Calculated properties

Compound; System; Method; Remark; Log10 of the reaction probability per collision from the gas (300 °C, if the layer doesn't block it)
MoOF₄* → MoF₄* + O* on Mo(110) already carrying 10.7 × 10¹⁴ CO/cm²; cell cross-section 1.12 nm^2; harmonic transition-state theory on rev-vdW-DF2; "this method missed its lab check on clean surfaces' barriers; the barrier may be far too high, as the path may not begin at the reactant's lowest pose; the saddle has no imaginary mode on a rigid slab; any barrier to entering the layer is left out; may be too fast, as any rise to the separated fragments isn't counted"; -3.2
the reaction CH3CH2I* → CH3CHI* + H* on Ru(0001) precovered with 4.9 C2H5 per nm²; 1.02 nm² cell; harmonic transition-state theory on RPBE//rev-vdW-DF2; "the layer has a lower arrangement that the search missed; the barrier may be too high, as the path starts above the reactants' lowest state; the layer rearranges into a higher form than its reference, and a lower one may exist; the search may have missed a lower arrangement of the layer; may be too fast, as any rise to the separated fragments isn't counted; a reactant or product has no intact minimum"; -25.1
N₂H₄* dissociation to 2 NH₂* on Rh(111) pre-covered with 11.9 F atoms/nm²; cell cross-section 1.01 nm^2; harmonic transition-state theory on rev-vdW-DF2; "this method missed its lab check on clean surfaces' barriers; any barrier to entering the layer is left out"; 0.0